a shorted capacitor of wurtzite Al0.67Sc0.33N (0001) between Pt(111) electrodes, 8 cation planes thick, ordered alloy with zigzag chains of the rarer cation, fcc Pt strained to fit the film, abrupt single-domain model, with 1 N removed and 1 O added for each outermost cation at its top interface, polarized away from the top interface | LDA on r2SCAN+rVV10 geometries (remark: not checked against measurements) | Δ(E_CBM − EF) at the top interface relative to the stoichiometric termination: -0.04 eV